Formula & Space group & Method & Result \\
\hline
Hf4AlN3 & P63/mmc & DFT (PBE) & N(E) within ~0.4 eV of E$_{F}$ 0.216 states/eV per atom \\
TiPtSe$_{4}$ & P2/m & rVV10 & mean Ti-site bond distance (CN = 6) 2.604 Å \\